Computed values

The perfect screw dislocation in ZnS (F-43m) (Burgers vector 1/2⟨110⟩, line along ⟨110⟩, core structure: shuffle set, in the middle of a six-membered ring, dipole array with cores 19 Å apart) was studied in r²SCAN (remark: the same calculation in HSE06 missed its lab check), where its energy of the highest occupied state above the bulk valence band maximum, for a bulk band gap of 2.71 eV equals 0.12 eV and its lowest empty electronic level referenced to the bulk Ev (Eg,bulk = 2.71 eV) equals 2.52 eV.

Within dielectric-dependent r2SCAN hybrid on r2SCAN geometries, the full screw dislocation in AlSb (aluminium antimonide) (F-43m) (b = 1/2⟨110⟩, line direction ⟨110⟩, lowest-energy core found, periodic dislocation dipole, core separation 21 Å) (remark: the same calculation in HSE06 missed its lab check) is found to have an energy of the highest occupied state above the bulk valence band maximum, for a bulk band gap of 1.92 eV of 0.18 eV and a lowest empty electronic level referenced to the bulk Ev (Eg,bulk = 1.92 eV) of 1.59 eV.